{"compound": "bare Re(0001)", "system": "ordered monolayer of the carboxylic acid C7H6O2 (R-COOH → RCOO* + ½ H2, R = phenyl), 4.36 molecules per nm², 2 per cell", "method": "r²SCAN+rVV10 on rev-vdW-DF2 geometries", "remark": "this kind of calculation missed its lab check; such changes were mostly too negative; a ring has leant over, and binds through its carbons", "change in work function on coating [eV]": -1.54}